First-principles data

transition-state theory on r2SCAN+rVV10 gives the reaction [C5H9O2]* + Mo(CO)6 → [C5H9O2]Mo(CO)5* + CO at a full inhibitor layer of pivalic acid (bound by tBuCOOH + OH* → C5H9O2* + H2O; 2.8 per nm²) on a-SiO2 (4.1 OH/nm²) (lateral cell area 1.45 nm², under 10 Pa of gas) (remark: not checked against measurements; one patch of a glass that a learned potential made; the slab has a lower form; with estimated vibrations) an Arrhenius parameter E_a for the rate constant from the adsorbed state at 250 °C of 1.45 eV, a log10 of the pre-exponential factor for the reaction from the adsorbed state in s⁻¹ at 250 °C of 12.7, a log10 k_fwd (k_fwd in s⁻¹, adsorbed reactant) at 250 °C of -1.3, a log10 of the reverse rate constant in s⁻¹ at 250 °C of 9.0 and a log10 of the reaction probability per impingement at T = 250 °C of -13.5.

PBEsol gives the band of the Ge-H stretch of GeH bonded to three Si (2 modes per cell) at the reacting site before the step H* + H* → H2(g) (at neighbouring atoms of two dimers in one row (Ge-H and Ge-H)) on otherwise uncovered (001) face of silicon in its 2×1 reconstruction (supercell cross-section 2.4 nm²) an intensity-weighted average harmonic wavenumber of 2004 cm-1.

transition-state theory on optB88-vdW//r2SCAN+rVV10 gives the reaction N-H* + Hf(NMe2)4 → N-Hf(NMe2)3* + HNMe2 (Hf(NMe2)4 = tetrakis(dimethylamido)hafnium) at a full inhibitor layer of butanoic acid (bound by nPrCOOH + NH2* → C4H7O2* + NH3; 4.3 per nm²) on non-crystalline Si3N4 with 4.3 surface NH2 and 4.3 surface NH per square nanometer (lateral cell area 1.16 nm², under 10 Pa of gas) (remark: not checked against measurements; from a constrained structure, not a true saddle; its edge-sharing tetrahedra may be unusually reactive; one patch of a glass that a learned potential made; the final products' energy is unknown; the slab has a lower form; with estimated vibrations) a log10 of the net rate per site in s⁻¹ at 150 °C, for this reaction in the absence of competing ones of -56.4, a log10 of the net rate per site in s⁻¹ at 250 °C, for this reaction in the absence of competing ones of -46.9 and a log10 of the net rate per site in s⁻¹ at 350 °C, for this reaction in the absence of competing ones of -40.4.

r2SCAN+rVV10 predicts that orthorhombic Pbca (antipolar) ZrO2 doped with La at a 6.25% cation-site fraction and O-deficient through 1.56% compensating and 1.56% uncompensated O-site vacancies (σ = 0, single SQS configuration, Zr30La2O62) has a mean q_B(La) of 2.04 e, a mean q_B(Zr) of 2.65 e and a mean q_B(O) of -1.35 e.

DLPNO-CCSD(T)/CBS//B3LYP-D4 plus ωB97M-V/SMD solvation predicts that the aqueous cleavage of the Si-O bond of Si(CH2Cl)(OH)2-OSiH3 (a cluster model of a low-k film or a silane's monolayer) by OH⁻ (explicit solvation by 3 further H2O, 1 mol dm⁻³ etchant, by an associative mechanism) (remark: this method missed its lab check; the change with temperature is unreliable) has a log10 k (Eyring, per bond, k in s⁻¹, 80 °C, 1 M etchant) of 4.5.

r²SCAN predicts that the C–C interstitial–interstitial complex in copper in Fm-3m, No. 225 (supercell size: 108 sites) (remark: not checked against measurements; may not be converged with the k-mesh; only an order of magnitude, with no vibrational entropy) has a log₁₀ K_eq for the pairing reaction X + Y ⇌ XY at 100 °C (dilute limit, concentrations normalized per host atom) of 2.4 and a log₁₀ K_eq for the pairing reaction X + Y ⇌ XY at 400 °C (dilute limit, concentrations normalized per host atom) of 1.7.

HSE06 ΔSCF on r2SCAN+rVV10 geometries predicts that an F atom (bonded to Hf of the surface) of reacted hexafluorobutadiene (split into C4F5 (on Hf and O) and F (on Hf)) on clean m-HfO2(-111) (surface concentration Γ = 0.76 nm⁻²) (remark: not checked against measurements; other products may be lower) has a F 1s binding energy shift vs. C-bonded F in gaseous C4F6 (F–C bond length 1.35 Å) of -5.11 eV.

r2SCAN-D4//ωB97X-D3(BJ) gives the pre-reaction complex of the gas-phase ligand exchange NbCl5 + AlH(CH3)2 → NbHCl4 + Al(CH3)2Cl (spin multiplicity 1) (remark: not checked against measurements) a H − H(separated reactants) at 298 K of -71.3 kJ mol⁻¹.

r²SCAN gives a C dopant on an O site in ordered Hf0.5Zr0.5O2 in Pc, No. 7 (polar orthorhombic phase, Hf and Zr in alternate (001) planes, charge +2, on the O site with 2 Hf at 2.12 to 2.24 Å and 2 Zr at 2.15 to 2.26 Å, atom: C with 2 O at 1.48 to 1.50 Å, 1 Hf at 2.18 Å and 2 Zr at 2.22 to 2.81 Å, part of the defect) a QTAIM atomic charge of C in the ground state of 0.01 e.

harmonic transition-state theory on r2SCAN+rVV10//rev-vdW-DF2 predicts that the reaction CH2NH2* → CHNH2* + H* on Mo(321) (remark: the same calculation in rev-vdW-DF2 missed its lab check on barriers) has a log₁₀ of the forward rate constant k_f (s⁻¹) at 200 °C of 5.6, a log₁₀ of the forward rate constant k_f (s⁻¹) at 300 °C of 6.8, a log₁₀ of the forward rate constant k_f (s⁻¹) at 400 °C of 7.6 and a 300 °C reverse rate constant per site at unit coverages, log10(k/s⁻¹) of 4.6.

r2SCAN+rVV10 gives the reaction BH3(g) → BH2* + H* (dissociative adsorption) at two neighbouring top atoms (bare Si and bare Si) on 4H-SiC(0001), otherwise H-terminated (periodic surface cell, 0.98 nm²) (remark: not checked against measurements; its electronic state is in doubt) an energy change on going from the separated reactants to the product of -2.87 eV.

PBEsol on HSE06 geometries gives a complex of the O vacancy and a N dopant on an O site in IGZO in P2/m, No. 10 (Ga and Zn ordered in rows, charge 0, spin 1/2, on the O site with 2 Ga and 2 Zn at a mean 1.99 Å and the O site with 2 Ga and 2 Zn at a mean 2.03 Å, about C1 symmetry, nucleus: Zn with 4 O at 1.96 to 2.17 Å, 3.32 Å from the atom with the most spin) (remark: this charge is never the stable one; the isotropic part lacks core polarization) an isotropic hyperfine coupling constant of ⁶⁷Zn of 87.5 MHz and a ⁶⁷Zn anisotropic hyperfine constant b (A∥ = a + 2b) of 3.68 MHz.

ωB97M-V//ωB97X-D3(BJ) gives the gas-phase dissociation SnMe3(OSiMe3)⁻ → SnMe3⁻ + OSiMe3 (remark: not checked against measurements; the ion is at best metastable) a dissociation energy (T = 0 K) of 2.57 eV.

RPBE//PBE0-D3(BJ) predicts that the gas-phase reaction SiClI3 → SiClI2 + I has an enthalpy change for the reaction at 298 K of 230.1 kJ mol⁻¹.

r²SCAN gives Cl_i in a-In-Ga-Zn-O (In:Ga:Zn = 1:3:6) (at a site where it rests at charge -1 as a chloride ion, with Cl bonded to Zn at 2.43 Å, Ga at 2.51 Å, Zn at 2.79 Å, Fermi level at the conduction band minimum, against ½Cl2) (remark: a learned potential made the glass; not checked against measurements; one site in one model) a defect formation energy, q = -1 of -1.06 eV.

scalar-relativistic MP2 predicts that an isolated pair of neutral Ca and Ni atoms (lowest electronic state found, head-on collision, by centre-of-mass energy) (remark: not checked against measurements; far from CCSD(T), as second order isn't enough) has a classical turning point at 1 eV of 1.480 Å, a classical turning point at 3 eV of 1.421 Å, a classical turning point at 10 eV of 1.298 Å and a classical turning point at 30 eV of 1.131 Å.

harmonic transition-state theory on optB88-vdW//rev-vdW-DF2 predicts that splitting of CHNH2* into co-products NH2* and CH* on the (111) face of iridium (remark: the same calculation in rev-vdW-DF2 missed its lab check on barriers) has a log₁₀ of the forward rate constant k_f (s⁻¹) at 200 °C of 3.7, a log₁₀ of the forward rate constant k_f (s⁻¹) at 300 °C of 5.5, a log₁₀ of the forward rate constant k_f (s⁻¹) at 400 °C of 6.8 and a 300 °C reverse rate constant per site at unit coverages, log10(k/s⁻¹) of 2.4.

ωB97X-D3(BJ) predicts that gaseous HfCl4⁻ (doublet, anion of: hafnium tetrachloride) has a net Hirshfeld charge on the Hf atom of 0.34 e, a Hirshfeld partial charge on each chlorine atom of -0.34 e, a Hirshfeld spin population on the Hf atom of 0.85 and a Hirshfeld ρ_s per Cl atom of 0.04.

r2SCAN+rVV10 gives a surface Ti atom (bonded to 6 N; 3.5 Å below the surface's top heavy atom; one of 12 alike) of TiN(111), with a full layer of NH in the places of the next N (remark: an idealized termination) a min. Ti-N bond distance of 2.11 Å and a longest Ti–N bond of 2.12 Å.

HSE06 on r2SCAN geometries gives a Zn atom (neighbours O at 1.95, 1.99, 2.03 and 2.11 Å; nearest metal Zn at 2.89 Å; 2.04 Å from the defect) at an O vacancy (charge +2; the missing O was bonded to 1 In and 4 Zn; nearest metals Zn at 2.0 Å, Zn at 2.0 Å, In at 2.3 Å, Zn at 2.8 Å and Zn at 2.9 Å) in indium zinc oxide (amorphous, 1 In per 3 Zn) (remark: such values missed their lab check; a learned potential made the glass) a zinc-67 quadrupolar coupling C_Q of 25.9 MHz and a η (EFG) of 0.70.

ωB97M-V/C-PCM//B3LYP-D4 with no outer waters and a literature proton hydration energy gives the aqueous equilibrium [Bi(C2H3N3)(H2O)7]³⁺ ⇌ [Bi(C2H3N3)(OH)(H2O)4]²⁺ + 2 H2O + H⁺ (ligand, in any protonation state: 1,2,4-triazole) (remark: the same calculation in ωB97M-V/SMD missed its lab check) an acid dissociation exponent at 25 °C of -6.3.

r²SCAN gives interstitial O in amorphous In2O3 (at a site where it rests at charge 0 as a peroxide ion, with O bonded to In at 2.24 Å, In at 2.37 Å, In at 2.47 Å, and O bonded to In at 2.28 Å, In at 2.29 Å, In at 2.31 Å) (remark: a learned potential made the glass; not checked against measurements, and a related check on crystals missed; one site in one model) an ε(2-/0) − E_v of 0.87 eV.

ωB97M-V//ωB97X-D3(BJ) gives the gas-phase dissociative electron attachment e⁻ + ZrCp2Me2 → ZrCp2Me + CH3⁻ (remark: not checked against measurements) an E_th (thermochemical, 0 K) of 2.58 eV.

r2SCAN+rVV10 predicts that a substrate-free film with 6 layers of cations cut parallel to (100) from a theta-phase Al2O3 crystal (C2/m) (indices based on a 11.8 × 2.9 × 5.6 Å unit cell, -2% in-plane biaxial strain, no adsorbates) (remark: the same calculation in HSE06 missed its lab check; the k-mesh can miss a band edge) has an average bulk-referenced IP of the two surfaces of 7.13 eV.